First-principles data

DFT-r2SCAN predicts that Co2Fe3Ni2 [R3m] has a density of states within about 0.2 eV of the Fermi level of 0.882 states/eV per atom, a spin polarisation near the Fermi level of -70.69 % and a largest spin moment on one atom of 2.819 μB.

DFT-HSE06 gives NbFeBC [No. 129] a density of states within about 0.2 eV of the Fermi level of 0.208 states/eV per atom, a spin polarisation near the Fermi level of 2.34 % and a largest spin moment on one atom of 2.426 μB.

DFT-PBEsol gives MnPd5Si [No. 123] (+1.2% biaxial strain in the (001) plane) a density of states within about 0.2 eV of the Fermi level of 0.344 states/eV per atom, a spin polarisation near the Fermi level of 19.23 %, a largest spin moment on one atom of 3.798 μB, a magnetocrystalline anisotropy (positive for an easy axis) of -0.034 meV/atom, a magnetocrystalline anisotropy per volume (positive for an easy axis) of -0.366 MJ/m³ and an orbital moment of the most magnetic element of 0.013 μB.

v2-sregTM predicts that Ca2LaInSi [No. 107] (-1.5% biaxial strain in the (001) plane) has a density of states within about 0.2 eV of the Fermi level of 0.977 states/eV per atom.